Relaxed structures from a DFT study of Ce on In's site in InAl3P4 (P-43m)

They can include metastable forms and reference structures, such as a clean host or a free molecule. Learned potentials proposed many of the starting structures, and made any amorphous part.

A periodic cell (Al18CeIn5P24, charge +1), relaxed in r2SCAN with forces of up to 0.14 eV/Å left:
48
Lattice="-5.5794 -5.5794 5.5794 -5.5794 5.5794 5.5794 -5.5794 0 -11.1589" pbc="T T T"
P -7.023 1.437 -7.052
Ce -11.148 -5.525 -5.564
Al -8.318 -2.746 -5.584
In -5.563 0.002 -5.591
Al -8.343 2.756 -5.575
P -7.008 -1.431 -4.116
P -9.702 1.452 -4.127
P -9.6 -4.025 -4.024
Al -11.161 -2.745 -2.751
Al -13.919 -0.009 -2.817
Al -8.364 0.006 -2.791
Al -2.827 -0.012 -2.834
Al -11.147 2.754 -2.761
Al -5.588 2.788 -2.794
P -4.119 -1.456 -1.457
P -7.038 1.461 -1.463
P -9.699 4.121 -1.46
P -7.021 -4.109 -1.444
P -9.693 -1.432 -1.44
P -12.618 1.433 -1.439
Al -8.368 -2.785 -0.002
In -11.148 0.003 0.023
In -5.587 0.002 -0.029
Al -8.37 2.782 -0.003
P -9.714 -4.109 1.439
P -12.617 -1.456 1.449
P -7.042 -1.432 1.435
P -4.118 1.435 1.433
P -7.039 4.121 1.448
P -9.7 1.462 1.458
Al -5.576 -2.752 2.745
Al -13.904 -0.012 2.829
Al -8.374 0.004 2.784
Al -2.818 -0.01 2.808
Al -11.15 2.791 2.788
Al -5.594 2.755 2.752
P -7.121 -4.044 4.028
P -4.137 -1.466 4.137
P -9.725 -1.439 4.108
P -7.036 1.451 4.117
P -4.07 4.046 4.059
Al -8.411 -2.753 5.573
In -11.169 -0.003 5.58
In -5.578 0.013 5.573
Al -8.396 2.755 5.565
P -7.02 -1.463 7.012
P -9.714 1.434 7.043
P -7.097 4.039 7.095

A periodic cell (Al18CeIn5P24, charge -1, atomic moments summing to 1.2 μB), relaxed in r2SCAN with forces of up to 0.12 eV/Å left:
48
Lattice="-5.5794 -5.5794 5.5794 -5.5794 5.5794 5.5794 -5.5794 0 -11.1589" pbc="T T T"
P -7.021 1.437 -7.057
Ce -11.167 -5.544 -5.561
Al -8.343 -2.764 -5.579
In -5.56 0.006 -5.606
Al -8.35 2.759 -5.589
P -7.005 -1.428 -4.134
P -9.7 1.452 -4.125
P -9.568 -4.001 -3.992
Al -11.155 -2.76 -2.775
Al -5.582 -2.78 -2.79
Al -13.932 -0.001 -2.796
Al -8.363 -0.001 -2.797
Al -2.815 -0.001 -2.83
Al -11.157 2.752 -2.764
P -4.109 -1.465 -1.468
P -7.033 1.466 -1.475
P -9.693 4.111 -1.462
P -7.019 -4.109 -1.432
P -9.705 -1.423 -1.439
P -12.61 1.431 -1.423
Al -8.366 -2.765 -0.003
In -11.154 -0.001 0.036
In -5.573 0.003 -0.043
Al -8.367 2.783 -0.005
P -9.712 -4.109 1.424
P -7.024 -1.422 1.429
P -4.121 1.439 1.421
P -12.623 -1.465 1.459
P -9.7 1.467 1.467
P -7.043 4.111 1.451
Al -11.154 -2.783 2.779
Al -5.579 -2.763 2.766
Al -13.915 0 2.822
Al -8.368 -0.002 2.786
Al -2.813 -0.006 2.795
Al -5.579 2.761 2.761
P -7.156 -4.01 3.989
P -4.03 4.013 4.023
P -4.136 -1.451 4.137
P -9.725 -1.432 4.12
P -7.038 1.454 4.118
Al -8.387 -2.763 5.567
In -11.174 -0.002 5.591
In -5.581 0.009 5.576
Al -8.393 2.752 5.581
P -7.026 -1.448 7.02
P -9.723 1.431 7.045
P -7.145 3.991 7.145

A periodic cell (Al18CeIn5P24, charge -3), relaxed in r2SCAN with forces of up to 0.12 eV/Å left:
48
Lattice="-5.5794 -5.5794 5.5794 -5.5794 5.5794 5.5794 -5.5794 0 -11.1589" pbc="T T T"
P -7.032 1.457 -7.044
Al -8.319 -2.749 -5.589
In -5.568 0.017 -5.612
Al -8.366 2.795 -5.57
Ce -11.182 -5.494 -5.527
P -6.995 -1.423 -4.126
P -9.706 1.441 -4.14
P -9.548 -3.978 -3.993
Al -11.153 -2.752 -2.764
Al -13.927 -0.004 -2.798
Al -8.375 0 -2.808
Al -2.795 -0.016 -2.808
Al -11.133 2.781 -2.789
Al -5.574 2.762 -2.797
P -4.127 -1.475 -1.475
P -7.047 1.452 -1.469
P -7.025 -4.138 -1.43
P -9.69 -1.431 -1.427
P -12.591 1.439 -1.437
P -9.689 4.107 -1.449
Al -8.367 -2.809 0.002
In -11.156 -0.003 0.03
In -5.571 0.008 -0.038
Al -8.374 2.753 0.001
P -9.715 -4.134 1.439
P -7.039 -1.424 1.415
P -4.137 1.452 1.436
P -7.052 4.107 1.44
P -12.61 -1.469 1.47
P -9.703 1.451 1.474
P -1.564 -1.562 1.561
Al -5.572 -2.751 2.737
Al -13.939 -0.014 2.799
Al -8.355 0.002 2.793
Al -2.811 0 2.789
Al -11.176 2.764 2.791
Al -5.598 2.798 2.78
P -7.151 -3.997 3.974
P -4.127 -1.46 4.123
P -9.727 -1.438 4.106
P -7.021 1.443 4.125
Al -8.397 -2.761 5.567
In -11.163 -0.005 5.593
In -5.58 -0.043 5.577
Al -8.371 2.779 5.558
P -7.035 -1.465 7.03
P -9.708 1.44 7.025
P -9.625 -1.522 9.62

A periodic cell (Al18CeIn5P24, charge -2, atomic moments summing to 0.3 μB), relaxed in r2SCAN with forces of up to 0.16 eV/Å left:
48
Lattice="-5.5794 -5.5794 5.5794 -5.5794 5.5794 5.5794 -5.5794 0 -11.1589" pbc="T T T"
P -7.023 1.44 -7.051
P -9.709 -1.449 -7.024
Al -8.348 -2.779 -5.581
In -5.559 0.008 -5.601
Al -8.353 2.757 -5.583
P -7.007 -1.432 -4.137
P -9.7 1.445 -4.125
P -9.574 -4.02 -4.004
P -12.738 3.991 -3.996
Al -11.155 -2.779 -2.786
Al -5.583 -2.774 -2.789
Al -13.93 0.013 -2.798
Al -8.358 -0.004 -2.795
Al -2.815 -0.011 -2.83
Al -11.153 2.748 -2.77
P -15.174 -1.55 -1.554
P -4.109 -1.466 -1.465
P -7.032 1.469 -1.473
P -9.696 4.111 -1.462
P -7.018 -4.109 -1.432
P -9.704 -1.431 -1.446
P -12.605 1.43 -1.423
Al -8.365 -2.76 -0.005
In -11.145 -0.004 0.035
In -5.574 0 -0.043
Ce -0.047 0.021 0.011
Al -8.368 2.791 -0.005
P -9.711 -4.107 1.426
P -7.024 -1.423 1.428
P -4.127 1.449 1.424
P -12.619 -1.462 1.459
P -9.696 1.467 1.469
P -7.042 4.111 1.453
Al -11.152 -2.774 2.778
Al -5.574 -2.761 2.771
Al -13.914 -0.004 2.824
Al -8.364 -0.011 2.787
Al -2.812 0.016 2.791
Al -5.576 2.776 2.777
P -7.165 -3.998 3.977
P -9.722 -1.434 4.121
P -7.037 1.457 4.118
Al -8.379 -2.764 5.571
In -11.175 -0.01 5.587
In -5.582 0.008 5.571
Al -8.386 2.756 5.582
P -7.022 -1.449 7.021
P -9.725 1.434 7.042

A periodic cell (Al18CeIn5P24, charge -2, atomic moments summing to 1.4 μB), relaxed in r2SCAN with forces of up to 0.25 eV/Å left:
48
Lattice="-5.5794 -5.5794 5.5794 -5.5794 5.5794 5.5794 -5.5794 0 -11.1589" pbc="T T T"
P -7.022 1.439 -7.06
Al -8.341 -2.767 -5.582
In -11.155 0.004 -5.581
In -5.566 0.007 -5.613
Al -8.345 2.764 -5.587
Ce -11.189 -5.526 -5.539
P -7.002 -1.424 -4.131
P -9.696 1.458 -4.124
P -9.531 -3.978 -3.958
Al -11.151 -2.755 -2.768
Al -13.925 -0.011 -2.797
Al -8.365 0.004 -2.801
Al -2.825 0.004 -2.843
Al -11.153 2.75 -2.76
P -4.111 -1.464 -1.473
P -7.037 1.464 -1.469
P -9.687 4.111 -1.464
P -7.004 -4.109 -1.424
P -9.693 -1.422 -1.433
P -12.61 1.425 -1.424
Al -8.361 -2.777 -0.001
In -11.153 -0.003 0.031
In -5.572 0.007 -0.042
Al -8.368 2.774 -0.004
P -9.729 -4.107 1.416
P -7.027 -1.417 1.424
P -4.121 1.437 1.422
P -7.045 4.114 1.447
P -12.619 -1.462 1.462
P -9.7 1.462 1.461
Al -11.157 -2.792 2.781
Al -5.576 -2.766 2.759
Al -13.905 0.004 2.828
Al -8.361 0.008 2.786
Al -2.822 -0.007 2.801
Al -11.159 2.79 2.784
Al -5.582 2.764 2.759
P -7.193 -3.986 3.948
P -4.019 4.006 4.012
P -4.14 -1.458 4.139
P -9.726 -1.428 4.11
P -7.035 1.456 4.119
Al -8.391 -2.762 5.565
In -11.163 -0.002 5.593
Al -8.4 2.748 5.575
P -7.018 -1.455 7.015
P -9.717 1.425 7.049
P -7.18 3.965 7.175

A periodic cell (Al18CeIn5P24, atomic moments summing to 0.9 μB), relaxed in r2SCAN:
48
Lattice="-5.5794 -5.5794 5.5794 -5.5794 5.5794 5.5794 -5.5794 0 -11.1589" pbc="T T T"
P -7.007 1.425 -7.066
Ce -11.149 -5.544 -5.587
Al -8.32 -2.754 -5.581
In -5.547 -0.003 -5.618
Al -8.333 2.749 -5.601
P -6.991 -1.423 -4.136
P -9.693 1.448 -4.138
P -9.564 -3.996 -4.004
P -12.705 3.992 -4.032
Al -11.143 -2.753 -2.77
Al -13.912 -0.018 -2.818
Al -8.356 0.002 -2.803
Al -2.814 0.005 -2.842
Al -11.151 2.744 -2.769
P -4.099 -1.468 -1.477
P -7.026 1.463 -1.481
P -9.682 4.107 -1.475
P -7.01 -4.113 -1.438
P -9.695 -1.421 -1.443
P -12.606 1.423 -1.432
In -5.566 -0.003 -0.059
Al -8.36 -2.773 -0.012
In -11.149 -0.004 0.027
Al -8.361 2.778 -0.013
P -9.71 -4.113 1.412
P -12.62 -1.464 1.447
P -7.022 -1.417 1.413
P -4.112 1.424 1.406
P -7.036 4.111 1.445
P -9.696 1.463 1.455
Al -5.578 -2.754 2.74
Al -5.57 2.747 2.741
Al -11.153 -2.787 2.769
Al -13.905 0.005 2.814
Al -8.363 0.002 2.775
Al -2.807 -0.02 2.79
Al -11.15 2.793 2.782
P -7.151 -4.001 3.978
P -4.018 3.996 4.006
P -4.128 -1.462 4.128
P -9.725 -1.428 4.106
P -7.026 1.448 4.109
Al -8.397 -2.757 5.552
In -11.168 -0.005 5.585
In -5.569 0.002 5.564
Al -8.386 2.747 5.573
P -7.011 -1.46 7.001
P -9.714 1.424 7.037

A periodic cell (Al18CeIn5P24, charge +2, atomic moments summing to 0.6 μB), relaxed in r2SCAN with forces of up to 0.19 eV/Å left:
48
Lattice="-5.5794 -5.5794 5.5794 -5.5794 5.5794 5.5794 -5.5794 0 -11.1589" pbc="T T T"
P -7.03 1.414 -7.05
Al -8.307 -2.678 -5.613
In -5.544 0.01 -5.566
Al -8.35 2.702 -5.57
P -7.022 -1.411 -4.102
P -9.743 1.45 -4.126
P -9.527 -3.855 -3.874
Al -8.393 0.022 -2.782
Al -2.783 -0.009 -2.793
Al -11.207 2.784 -2.802
Al -5.611 2.786 -2.796
Al -11.23 -2.685 -2.695
P -4.122 -1.463 -1.484
P -12.669 1.435 -1.453
P -7.055 1.461 -1.463
P -9.738 4.113 -1.473
P -7.017 -4.1 -1.428
P -9.704 -1.415 -1.413
Al -8.381 -2.787 0.02
Ce -16.26 0.015 0.024
In -11.177 0.027 0.019
In -5.605 -0.038 -0.049
Al -8.392 2.783 -0.018
P -12.667 -1.44 1.427
P -4.129 1.407 1.384
P -7.057 4.13 1.415
P -9.702 -4.111 1.477
P -7.045 -1.458 1.452
P -9.712 1.461 1.452
Al -2.796 -0.008 2.738
Al -5.662 2.688 2.66
Al -5.596 -2.797 2.766
Al -8.389 -0.013 2.771
Al -11.156 2.79 2.78
Al -13.897 -0.024 2.881
P -4.007 3.896 3.879
P -6.989 -4.174 4.142
P -9.707 -1.475 4.093
P -4.124 -1.46 4.086
P -7.05 1.431 4.099
Al -8.378 -2.819 5.539
In -5.568 0.008 5.531
Al -8.368 2.793 5.533
In -11.141 -0.027 5.564
P -7.025 -1.468 6.976
P -9.709 1.469 7.001
P -7.014 4.139 6.969
Al -8.338 0.018 8.256

A periodic cell (Al18CeIn5P24, charge +1), relaxed in r2SCAN with forces of up to 0.29 eV/Å left:
48
Lattice="-5.5794 -5.5794 5.5794 -5.5794 5.5794 5.5794 -5.5794 0 -11.1589" pbc="T T T"
Al -8.416 -0.006 -8.294
P -9.725 -1.463 -6.984
P -7.021 1.44 -7.026
P -9.658 4.076 -7.045
Al -8.326 -2.769 -5.558
In -5.571 -0.004 -5.572
In -11.165 0.01 -5.545
Al -8.343 2.762 -5.545
P -12.609 -1.457 -4.109
P -7.011 -1.447 -4.104
P -9.689 1.438 -4.1
P -9.612 -4.06 -4.024
P -12.727 3.967 -3.96
Al -13.927 0.003 -2.778
Al -8.342 0.002 -2.769
Al -2.835 -0.007 -2.835
Al -5.576 2.788 -2.777
Al -11.155 -2.751 -2.736
Al -11.119 2.723 -2.71
P -7.013 -4.103 -1.437
P -4.094 -1.457 -1.431
P -9.678 -1.439 -1.433
P -12.6 1.418 -1.404
P -7.025 1.467 -1.442
P -9.691 4.123 -1.43
Al -8.354 -2.781 0.009
In -11.136 -0.021 0.041
In -5.572 0.009 -0.016
Al -8.357 2.785 0.02
Ce -0.161 0.031 0.066
P -9.713 -4.105 1.44
P -7.028 -1.421 1.441
P -12.604 -1.464 1.474
P -4.107 1.438 1.454
P -9.694 1.46 1.469
P -7.029 4.121 1.474
Al -5.562 -2.735 2.753
Al -13.897 -0.02 2.845
Al -8.363 0.008 2.792
Al -11.135 2.796 2.801
Al -5.574 2.766 2.788
P -7.152 -3.992 4.002
P -9.721 -1.426 4.121
P -7.025 1.445 4.139
Al -8.418 -2.727 5.595
In -11.181 -0.006 5.589
Al -8.402 2.723 5.591
P -9.73 1.422 7.06

A periodic cell (Al36CeIn11P48, charge +1), relaxed in r2SCAN:
96
Lattice="5.5794 11.1589 5.5794 5.5794 5.5794 -11.1589 -5.5794 11.1589 -5.5794" pbc="T T T"
Ce 0.015 16.763 -16.714
Al 0.008 13.911 -13.909
P 1.451 15.288 -12.608
Al 2.754 8.405 -11.151
In 0.005 11.172 -11.158
Al 2.792 13.945 -11.153
In -0.001 16.744 -11.146
Al 2.79 19.527 -11.147
P 4.133 9.704 -9.712
P 1.462 12.614 -9.699
P -1.455 15.277 -9.703
P 4.128 15.281 -9.707
P 1.46 18.192 -9.696
P 4.125 20.865 -9.703
Al 0.005 8.371 -8.369
Al -2.752 11.163 -8.409
Al 2.789 11.153 -8.367
Al 0.006 13.947 -8.373
Al 5.575 13.942 -8.372
Al 2.79 16.727 -8.371
Al -0.001 19.523 -8.371
Al 5.572 19.525 -8.372
Al 2.785 22.303 -8.366
Al 2.749 5.583 -8.329
Al 5.572 8.416 -8.322
P 4.122 7.035 -7.039
P 1.458 9.698 -7.035
P 7.038 9.725 -7.007
P -1.46 12.615 -7.038
P 4.117 12.616 -7.041
P 1.458 15.274 -7.038
P 7.028 15.284 -7.032
P 4.115 18.195 -7.045
P 1.449 20.857 -7.033
P 7.02 20.872 -7.042
P 4.107 23.762 -7.025
Al 2.79 2.791 -5.575
In 0.001 5.593 -5.575
Al -2.751 8.334 -5.572
Al 2.787 8.367 -5.574
In 0.014 11.165 -5.582
In 5.557 11.167 -5.566
Al 2.788 13.944 -5.58
Al 8.326 13.909 -5.588
Al -2.742 13.995 -5.588
In 0.014 16.748 -5.601
In 5.566 16.743 -5.583
Al 2.791 19.528 -5.588
P 1.46 7.034 -4.118
P -1.448 9.709 -4.13
P 4.121 9.694 -4.122
P 1.463 12.612 -4.12
P 7.02 12.602 -4.107
P -1.427 15.304 -4.122
P 4.126 15.278 -4.131
P 1.472 18.183 -4.137
P 7.038 18.191 -4.126
P 4.142 20.857 -4.143
P -4.018 12.719 -4.02
P 9.62 15.2 -4.044
Al 0.008 2.826 -2.826
Al -2.789 5.577 -2.788
Al 2.792 5.574 -2.791
Al 0.005 8.366 -2.787
Al 2.788 11.148 -2.79
Al 0.012 13.948 -2.79
Al 5.57 13.948 -2.788
Al -2.79 16.735 -2.79
Al 2.792 16.724 -2.794
Al -0.008 19.491 -2.83
Al -2.743 11.146 -2.744
P -1.465 7.041 -1.465
P 4.117 7.036 -1.463
P 1.453 9.7 -1.453
P 4.113 12.616 -1.464
P 1.457 15.285 -1.454
P -1.458 18.198 -1.458
P 4.134 18.183 -1.472
P 1.532 20.785 -1.534
P 1.448 4.125 -1.448
P -1.442 12.629 -1.442
P 7.015 15.276 -1.437
In -0.001 5.599 -0.002
Al 2.788 8.362 -0.004
In 0.001 11.153 0.001
In 5.576 11.164 -0.014
Al 2.787 13.945 -0.006
In 0 16.736 -0.001
P 4.127 9.706 1.447
P 1.446 12.621 1.446
P 4.117 15.293 1.441
P 1.462 7.036 1.462
P 7.032 12.611 1.457
P 1.458 18.197 1.457
Al 2.752 11.143 2.751
P 4.04 12.692 4.039

A periodic cell (Al36CeIn11P48, charge -1, atomic moments summing to 1.2 μB), relaxed in r2SCAN with forces of up to 0.24 eV/Å left:
96
Lattice="5.5794 11.1589 5.5794 5.5794 5.5794 -11.1589 -5.5794 11.1589 -5.5794" pbc="T T T"
Ce 0.018 16.773 -16.687
P 1.454 15.282 -12.621
P 4.119 23.772 -12.616
In -0.002 11.159 -11.15
Al 2.789 13.945 -11.162
In -0.004 16.734 -11.163
Al 2.79 19.53 -11.152
P 4.117 9.701 -9.702
P 1.461 12.617 -9.704
P -1.459 15.281 -9.703
P 4.125 15.275 -9.705
P 1.456 18.19 -9.703
P 4.119 20.87 -9.699
P 7.035 23.774 -9.701
Al 2.788 11.153 -8.372
Al 0 13.94 -8.377
Al 5.583 13.943 -8.368
Al 2.793 16.728 -8.376
Al 5.576 19.528 -8.374
Al 2.782 22.31 -8.361
Al 8.365 22.312 -8.371
Al 5.585 8.408 -8.329
Al 5.568 25.064 -8.339
P 1.461 15.271 -7.05
P 4.116 7.033 -7.045
P 1.457 9.701 -7.039
P 7.035 9.735 -7
P -1.461 12.614 -7.044
P 4.115 12.618 -7.041
P 7.042 15.279 -7.037
P 4.126 18.189 -7.045
P 1.453 20.854 -7.034
P 7.013 20.884 -7.044
P 4.109 23.753 -7.006
In -0.002 5.585 -5.578
Al 2.782 8.358 -5.581
In -0.004 11.154 -5.583
In 5.548 11.158 -5.561
Al 2.788 13.944 -5.581
Al 8.335 13.904 -5.567
Al -2.749 13.987 -5.577
In 0.02 16.742 -5.607
In 5.584 16.733 -5.58
Al 2.8 19.523 -5.586
Al 8.337 19.555 -5.589
Al 2.783 25.095 -5.567
P 1.472 18.179 -4.151
P 1.454 7.037 -4.119
P -1.461 9.703 -4.124
P 4.106 9.689 -4.119
P 1.456 12.612 -4.124
P 7 12.592 -4.106
P -1.421 15.313 -4.127
P 4.124 15.277 -4.127
P 7.048 18.185 -4.123
P 4.144 20.851 -4.136
P -3.974 12.783 -3.978
P 9.585 15.14 -4.006
Al 2.788 5.574 -2.793
Al -0.003 8.366 -2.791
Al 5.577 8.364 -2.792
Al 2.782 11.148 -2.786
Al -2.763 11.168 -2.763
Al 5.569 13.943 -2.779
Al 0.007 13.952 -2.79
Al -2.786 16.73 -2.788
Al 2.798 16.734 -2.796
Al 8.341 16.706 -2.761
Al 0.009 19.491 -2.815
Al 5.59 19.516 -2.795
Al 2.811 22.289 -2.807
P 1.551 20.742 -1.554
P 1.458 4.124 -1.464
P -1.46 7.035 -1.46
P 4.118 7.038 -1.464
P 1.454 9.695 -1.454
P 4.112 12.609 -1.453
P 1.46 15.291 -1.461
P 4.144 18.182 -1.468
P -1.439 12.625 -1.44
P 7.013 15.271 -1.427
In -0.003 5.573 -0.003
Al 2.791 8.363 0.003
In -0.002 11.151 -0.002
In 5.577 11.154 0.003
Al 2.784 13.95 -0.002
In 0 16.738 0
Al 2.811 19.495 -0.008
P 1.436 12.619 1.436
P 4.113 15.304 1.437
P 1.457 7.03 1.457
P 4.122 9.7 1.46
P 7.035 12.605 1.468
Al 2.764 11.168 2.762
Al 5.572 13.977 2.756
P 4.002 12.747 3.998

A periodic cell (Al36CeIn11P48, atomic moments summing to 0.9 μB), relaxed in r2SCAN:
96
Lattice="5.5794 11.1589 5.5794 5.5794 5.5794 -11.1589 -5.5794 11.1589 -5.5794" pbc="T T T"
Ce 0.006 16.737 -16.728
P 1.452 15.281 -12.614
In 0.002 11.166 -11.164
Al 2.787 13.944 -11.157
In -0.004 16.741 -11.16
Al 2.789 19.527 -11.153
P 4.124 9.7 -9.706
P 1.459 12.609 -9.702
P -1.454 15.277 -9.706
P 4.129 15.275 -9.71
P 1.458 18.189 -9.7
P 4.125 20.865 -9.705
Al 2.787 11.15 -8.369
Al 0.003 13.94 -8.375
Al 5.576 13.939 -8.369
Al 2.792 16.725 -8.376
Al 5.576 19.524 -8.375
Al 2.783 22.305 -8.365
Al 5.586 8.405 -8.331
Al 5.569 25.072 -8.333
P 4.115 7.036 -7.042
P 1.454 9.697 -7.033
P 7.031 9.731 -7.001
P -1.464 12.615 -7.044
P 4.113 12.612 -7.039
P 1.458 15.27 -7.046
P 7.031 15.278 -7.034
P 4.119 18.19 -7.047
P 1.448 20.855 -7.033
P 7.015 20.877 -7.043
P 4.107 23.753 -7.017
In -0.005 5.586 -5.577
Al 2.784 8.36 -5.576
In -0.001 11.162 -5.584
In 5.553 11.163 -5.559
Al 2.786 13.943 -5.581
Al 8.329 13.91 -5.57
Al -2.753 13.984 -5.572
In 0.02 16.744 -5.606
In 5.577 16.742 -5.582
Al 2.796 19.526 -5.587
Al 8.339 19.555 -5.588
P 1.473 18.173 -4.15
P 4.154 20.854 -4.152
P 1.456 7.03 -4.12
P -1.454 9.702 -4.127
P 4.112 9.691 -4.121
P 1.458 12.609 -4.122
P 7.008 12.593 -4.106
P -1.421 15.31 -4.128
P 4.127 15.276 -4.132
P 7.042 18.191 -4.122
P -4.002 12.744 -4.001
P 9.579 15.16 -4.004
Al 2.789 5.571 -2.792
Al 0.001 8.364 -2.791
Al 5.577 8.363 -2.793
Al 2.782 11.146 -2.787
Al -2.758 11.163 -2.758
Al 0.006 13.948 -2.79
Al 5.571 13.946 -2.783
Al -2.788 16.731 -2.788
Al 2.793 16.725 -2.796
Al 8.33 16.721 -2.752
Al 0.008 19.49 -2.829
Al 5.583 19.523 -2.793
Al 2.826 22.301 -2.829
P 1.573 20.741 -1.578
P 1.454 4.12 -1.455
P -1.464 7.037 -1.463
P 4.119 7.032 -1.466
P 4.111 12.611 -1.46
P 1.455 15.285 -1.454
P -1.462 18.201 -1.461
P 4.142 18.174 -1.472
P 1.45 9.695 -1.45
P -1.44 12.622 -1.44
P 7.007 15.274 -1.425
In -0.003 5.582 -0.004
Al 2.79 8.36 -0.002
In -0.001 11.156 -0.001
In 5.577 11.162 -0.003
Al 2.784 13.945 -0.002
Al 8.365 13.943 0.004
In 0 16.746 0
Al 2.825 19.493 -0.01
P 1.441 12.613 1.441
P 4.115 15.299 1.436
P 1.458 7.03 1.458
P 4.125 9.699 1.451
P 7.036 12.61 1.461
P 1.46 18.202 1.459
Al 2.761 11.157 2.761
Al 5.572 13.976 2.759
Al 2.786 16.733 2.787
P 4.008 12.727 4.008

A periodic cell (Al36CeIn11P48, charge +2, atomic moments summing to 0.5 μB), relaxed in r2SCAN with forces of up to 0.12 eV/Å left:
96
Lattice="5.5794 11.1589 5.5794 5.5794 5.5794 -11.1589 -5.5794 11.1589 -5.5794" pbc="T T T"
P 1.535 18.309 -15.198
Al -0.003 13.913 -13.907
P 1.446 15.297 -12.623
Al 2.787 8.378 -11.157
In 0.03 11.154 -11.176
Al -2.786 13.949 -11.155
Al 2.785 13.957 -11.167
In -0.007 16.754 -11.153
Al 2.792 19.542 -11.15
P 4.12 9.71 -9.709
P 1.456 12.619 -9.716
P -1.456 15.285 -9.71
P 4.122 15.278 -9.713
P 1.46 18.197 -9.706
P 4.139 20.863 -9.705
Al 0.013 8.369 -8.377
Al -2.726 11.169 -8.442
Al 2.784 11.169 -8.377
Al 5.575 13.944 -8.383
Al -0.001 13.951 -8.383
Al 2.791 16.741 -8.378
Al 5.59 19.526 -8.379
Al 2.793 22.308 -8.37
Al 2.74 5.596 -8.327
Al 5.563 8.42 -8.328
P 1.463 15.267 -7.053
P 4.135 18.186 -7.053
P 7.053 20.854 -7.055
P 4.113 7.043 -7.033
P 1.452 9.707 -7.041
P 7.039 9.725 -7.013
P -1.458 12.616 -7.044
P 4.121 12.613 -7.044
P 7.032 15.27 -7.044
P 1.462 20.848 -7.041
P 4.118 23.75 -7.019
In 0.006 5.573 -5.564
Al -2.728 8.321 -5.59
Al 2.775 8.377 -5.577
In 0.009 11.176 -5.587
In 5.556 11.162 -5.57
Al 2.794 13.946 -5.589
Al 8.322 13.902 -5.594
Al -2.754 13.997 -5.593
In 0.011 16.736 -5.612
In 5.58 16.736 -5.589
Al 2.805 19.521 -5.599
Ce -5.473 11.035 -5.524
P 1.48 18.164 -4.158
P 4.161 20.847 -4.162
P 1.447 7.04 -4.122
P -1.462 9.719 -4.135
P 4.114 9.692 -4.119
P 1.459 12.62 -4.123
P 7.02 12.59 -4.113
P -1.432 15.301 -4.125
P 4.133 15.267 -4.132
P 7.035 18.19 -4.133
P 9.584 15.19 -4.029
Al 0.002 19.473 -2.857
Al 0.009 2.799 -2.801
Al -2.782 5.587 -2.797
Al 2.786 5.588 -2.796
Al -0.007 8.377 -2.794
Al 5.577 8.368 -2.791
Al -2.753 11.181 -2.753
Al 2.787 11.163 -2.794
Al 5.579 13.945 -2.789
Al 0.015 13.962 -2.791
Al 2.804 16.724 -2.802
P 1.591 20.742 -1.606
P 1.451 4.132 -1.461
P -1.463 7.044 -1.465
P 4.12 7.033 -1.463
P 1.451 9.698 -1.463
P 4.122 12.61 -1.461
P 1.467 15.282 -1.453
P -1.449 18.197 -1.464
P 4.155 18.163 -1.474
P -1.434 12.634 -1.438
P 7.021 15.269 -1.437
In -0.008 5.594 -0.007
Al 2.784 8.366 -0.01
In 0.007 11.16 0.001
In 5.585 11.16 -0.016
Al 2.797 13.947 -0.003
In 0.008 16.743 -0.007
P 1.457 7.031 1.45
P 4.133 9.692 1.439
P 1.465 12.607 1.45
P 7.036 12.609 1.446
P 1.455 18.208 1.447
P 4.122 15.276 1.456
Al 2.789 5.583 2.784
Al 2.784 11.145 2.77
P 4.108 12.625 4.101

A periodic cell (Al18CeIn5P24, charge +2, net moment 1 μB), relaxed in HSE06:
48
Lattice="-5.5794 -5.5794 5.5794 -5.5794 5.5794 5.5794 -5.5794 0 -11.1589" pbc="T T T"
P -7.044 1.405 -7.051
Al -8.316 -2.656 -5.634
In -5.544 0.014 -5.56
Al -8.354 2.676 -5.549
P -7.03 -1.416 -4.097
P -9.765 1.44 -4.114
P -9.479 -3.784 -3.802
Al -8.394 0.027 -2.779
Al -2.76 0.005 -2.771
Al -11.238 2.789 -2.808
Al -5.611 2.785 -2.803
Al -11.264 -2.667 -2.678
P -4.115 -1.46 -1.485
P -7.053 1.464 -1.465
P -9.763 4.103 -1.468
P -7.023 -4.09 -1.433
P -9.709 -1.415 -1.413
P -12.681 1.427 -1.441
In -5.608 -0.046 -0.056
Al -8.385 -2.785 0.026
Ce -16.11 0.006 0.029
In -11.176 0.034 0.026
Al -8.396 2.782 -0.021
P -12.678 -1.436 1.419
P -4.132 1.404 1.376
P -7.067 4.136 1.408
P -9.698 -4.117 1.482
P -7.048 -1.453 1.45
P -9.711 1.463 1.454
Al -5.696 2.664 2.636
Al -2.786 -0.022 2.71
Al -5.621 -2.804 2.778
Al -8.396 -0.019 2.773
Al -11.148 2.796 2.783
Al -13.903 -0.046 2.903
P -3.968 3.831 3.817
P -9.713 -1.482 4.094
P -4.139 -1.446 4.073
P -7.064 1.427 4.104
P -6.95 -4.198 4.176
Al -8.369 -2.841 5.52
In -5.579 0.009 5.53
Al -8.356 2.814 5.545
In -11.144 -0.034 5.559
P -6.978 4.164 6.944
P -7.048 -1.468 6.977
P -9.732 1.489 6.986
Al -8.353 0.05 8.236
